Simulation summary

- SmRh3C (Pm-3m), p-type conduction: r2SCAN + SOC (remark: The undoped crystal's own electrons and holes change the coefficient by 10 μV/K or more up to 10²⁰ per cm³ at 300 K, up to 10²¹ at 600 K and up to 10²¹ at 900 K, and the second set's often at heavier doping and lower temperature too. Those values, of which some even have their sign reversed, hang on the overlap, and on giving electrons and holes the same relaxation time. r2SCAN can close a real gap. In the DFT code and without spin-orbit coupling, HSE06 gives these bands no gap) Seebeck coefficient at 900 K and a carrier concentration of 1e+18 cm⁻³ -12 uV/K, Seebeck coefficient at 900 K and a carrier concentration of 1e+19 cm⁻³ -12 uV/K, Seebeck coefficient at 900 K and a carrier concentration of 1e+20 cm⁻³ -11 uV/K, Seebeck coefficient at 900 K and a carrier concentration of 1e+21 cm⁻³ 8 uV/K
- Pb2TiO4 (Pnma), p-type conduction: r2SCAN + SOC Seebeck coefficient at 900 K and a carrier concentration of 1e+18 cm⁻³ 758 uV/K, Seebeck coefficient at 900 K and a carrier concentration of 1e+19 cm⁻³ 560 uV/K, Seebeck coefficient at 900 K and a carrier concentration of 1e+20 cm⁻³ 362 uV/K, Seebeck coefficient at 900 K and a carrier concentration of 1e+21 cm⁻³ 174 uV/K
- TlAlF4 (I4/mcm), n-type carriers: HSE06 + SOC Seebeck coefficient at 900 K and a carrier concentration of 1e+18 cm⁻³ -696 uV/K, Seebeck coefficient at 900 K and a carrier concentration of 1e+19 cm⁻³ -498 uV/K, Seebeck coefficient at 900 K and a carrier concentration of 1e+20 cm⁻³ -303 uV/K, Seebeck coefficient at 900 K and a carrier concentration of 1e+21 cm⁻³ -127 uV/K
- HfW2O8 (P2_13), n-type carriers: r2SCAN + SOC (remark: The electrons are so heavy that they may hop rather than move in bands, which the calculation assumes) Seebeck coefficient at 900 K and a carrier concentration of 1e+18 cm⁻³ -779 uV/K, Seebeck coefficient at 900 K and a carrier concentration of 1e+19 cm⁻³ -580 uV/K, Seebeck coefficient at 900 K and a carrier concentration of 1e+20 cm⁻³ -381 uV/K, Seebeck coefficient at 900 K and a carrier concentration of 1e+21 cm⁻³ -177 uV/K
- β-Zn2P2O7 (C2/m), p-type conduction: r2SCAN + SOC Seebeck coefficient at 900 K and a carrier concentration of 1e+18 cm⁻³ 709 uV/K, Seebeck coefficient at 900 K and a carrier concentration of 1e+19 cm⁻³ 511 uV/K, Seebeck coefficient at 900 K and a carrier concentration of 1e+20 cm⁻³ 315 uV/K, Seebeck coefficient at 900 K and a carrier concentration of 1e+21 cm⁻³ 137 uV/K
- SrZnTeO5 (C2/c), electrons: r2SCAN + SOC Seebeck coefficient at 900 K and a carrier concentration of 1e+18 cm⁻³ -509 uV/K, Seebeck coefficient at 900 K and a carrier concentration of 1e+19 cm⁻³ -314 uV/K, Seebeck coefficient at 900 K and a carrier concentration of 1e+20 cm⁻³ -138 uV/K
- BaBi2O4 (C2/m), electrons: r2SCAN + SOC Seebeck coefficient at 900 K and a carrier concentration of 1e+18 cm⁻³ -646 uV/K, Seebeck coefficient at 900 K and a carrier concentration of 1e+19 cm⁻³ -448 uV/K, Seebeck coefficient at 900 K and a carrier concentration of 1e+20 cm⁻³ -252 uV/K, Seebeck coefficient at 900 K and a carrier concentration of 1e+21 cm⁻³ -75 uV/K
- Zn2TeSe (R3m), electrons: HSE06 + SOC Seebeck coefficient at 900 K and a carrier concentration of 1e+18 cm⁻³ -393 uV/K, Seebeck coefficient at 900 K and a carrier concentration of 1e+19 cm⁻³ -206 uV/K, Seebeck coefficient at 900 K and a carrier concentration of 1e+20 cm⁻³ -74 uV/K
- Ca2GeSe3 (Immm), holes: HSE06 + SOC Seebeck coefficient at 900 K and a carrier concentration of 1e+18 cm⁻³ 722 uV/K, Seebeck coefficient at 900 K and a carrier concentration of 1e+19 cm⁻³ 523 uV/K, Seebeck coefficient at 900 K and a carrier concentration of 1e+20 cm⁻³ 324 uV/K, Seebeck coefficient at 900 K and a carrier concentration of 1e+21 cm⁻³ 118 uV/K
- CsSn2Br5 (I4/mcm), n-type carriers: r2SCAN + SOC Seebeck coefficient at 900 K and a carrier concentration of 1e+18 cm⁻³ -609 uV/K, Seebeck coefficient at 900 K and a carrier concentration of 1e+19 cm⁻³ -411 uV/K, Seebeck coefficient at 900 K and a carrier concentration of 1e+20 cm⁻³ -221 uV/K, Seebeck coefficient at 900 K and a carrier concentration of 1e+21 cm⁻³ -103 uV/K
- L12 TiPt3 (Pm-3m), p-type conduction: r2SCAN + SOC (remark: The undoped crystal's own electrons and holes change the coefficient by 10 μV/K or more up to 10²¹ per cm³ at 300 K, up to 10²¹ at 600 K and up to 10²¹ at 900 K, and the second set's often at heavier doping and lower temperature too. Those values, of which some even have their sign reversed, hang on the overlap, and on giving electrons and holes the same relaxation time. HSE06 gives these bands no gap) Seebeck coefficient at 900 K and a carrier concentration of 1e+18 cm⁻³ -20 uV/K, Seebeck coefficient at 900 K and a carrier concentration of 1e+19 cm⁻³ -20 uV/K, Seebeck coefficient at 900 K and a carrier concentration of 1e+20 cm⁻³ -18 uV/K, Seebeck coefficient at 900 K and a carrier concentration of 1e+21 cm⁻³ 1 uV/K
- K3VO2(SO4)2 (P2_1), p-type conduction: r2SCAN + SOC (remark: The holes are so heavy that they may hop rather than move in bands, which the calculation assumes) Seebeck coefficient at 900 K and a carrier concentration of 1e+18 cm⁻³ 881 uV/K, Seebeck coefficient at 900 K and a carrier concentration of 1e+19 cm⁻³ 683 uV/K, Seebeck coefficient at 900 K and a carrier concentration of 1e+20 cm⁻³ 485 uV/K, Seebeck coefficient at 900 K and a carrier concentration of 1e+21 cm⁻³ 289 uV/K